First-principles data

[r2SCAN+rVV10] P21/c monoclinic ZrO2 with cation-site Nb (3.12%) and anion-site N (1.56%), cell and ions relaxed to zero stress, single Zr31NbO63N SQS cell: average transverse effective charge Z*T of Nb = 6.01 e, average transverse effective charge Z*T of Zr = 5.32 e, average transverse effective charge Z*T of O = -2.66 e, average transverse effective charge Z*T of N = -3.23 e
[r2SCAN+rVV10] Ca- and Nb-codoped o-HfO2 (Pca2₁), Ca at 3.12% and Nb at 6.25% of the cation sublattice, cell and ions relaxed to zero stress, single Hf29Nb2CaO64 SQS cell: average transverse effective charge Z*T of Nb = 6.17 e, average transverse effective charge Z*T of Hf = 5.23 e, average transverse effective charge Z*T of Ca = 2.57 e, average transverse effective charge Z*T of O = -2.60 e
[r2SCAN+rVV10] polar orthorhombic (Pca21) HfO2 with Nb on 6.25% of the cation sites and N on 3.12% of the anion sites, stress-free, one quasi-random Hf30Nb2O62N2 cell: average transverse effective charge Z*T of Nb = 6.00 e, average transverse effective charge Z*T of Hf = 5.24 e, average transverse effective charge Z*T of O = -2.63 e, average transverse effective charge Z*T of N = -3.18 e